We ran harmonic transition-state theory on RPBE//rev-vdW-DF2 on the dissociation of Rh(cyclo[CCHCHCHCH])(COD)* into Rh(COD)* and cyclo[CCHCHCHCH]* on the Rh(100) surface (cod: 1,5-cyclooctadiene) (remark: an adsorbate's ring lies on the surface, and has nearly left its metal) and found that its log10(k_f/s⁻¹) at 200 °C is 8.8, its log10(k_f/s⁻¹) at 300 °C is 9.6 and its log10(k_f/s⁻¹) at 400 °C is 10.1. When the surface reaction (CH3)2NNH2(ads) → N(CH3)2(ads) + NH2(ads) on NH-covered Ir(111) (7.8 NH per nm²) (slab area 1.03 × 10⁻¹⁴ cm² per cell) is calculated with harmonic transition-state theory on rev-vdW-DF2 (remark: this method missed its lab check on clean surfaces' barriers; the layer has a lower arrangement that the search missed; may be too fast, as any rise to the separated fragments isn't counted), the log10(k_f/s⁻¹) at 200 °C is 3.6, the log10(k_f/s⁻¹) at 300 °C is 4.9 and the log10(k_f/s⁻¹) at 400 °C is 5.8. When the reaction HCHO* → CH2* + O* on Ru(0001) precovered with 3.1 Me-amd per nm² (1.59 nm² cell, Me-amd: N,N'-dimethylacetamidinate) is calculated with harmonic transition-state theory on optB88-vdW//rev-vdW-DF2 (remark: the same calculation in rev-vdW-DF2 missed its lab check on clean surfaces' barriers), the log10(k_f/s⁻¹) at 200 °C is 4.4, the log10(k_f/s⁻¹) at 300 °C is 5.9, the log10(k_f/s⁻¹) at 400 °C is 7.0 and the 300 °C reverse rate constant per site at unit coverages, log10(k/s⁻¹) is -4.1. When the (CH3)3CN ligand dissociation Mo((CH3)3CN)2Cl2* → Mo((CH3)3CN)Cl2* + (CH3)3CN* on molybdenum(110) at an Zn precoverage of 14.3 nm⁻² (slab area 1.75 × 10⁻¹⁴ cm² per cell) is calculated with harmonic transition-state theory on optB88-vdW//rev-vdW-DF2 (remark: the same calculation in rev-vdW-DF2 missed its lab check on clean surfaces' barriers; an adsorbed state may be short-lived; the barrier may be far too high, as the top wasn't joined to the reactant; no saddle, as the path falls straight to the products; may be too fast, as any rise to the separated fragments isn't counted), the log10(k_f/s⁻¹) at 200 °C is 0.6, the log10(k_f/s⁻¹) at 300 °C is 2.6 and the log10(k_f/s⁻¹) at 400 °C is 4.0.